DFT results

DyNi2B2 (I4/mmm); a learned potential; energy above this crystal of the lowest-lying other polymorph found in a search (ML potential only, both structures optimized): -86 meV/atom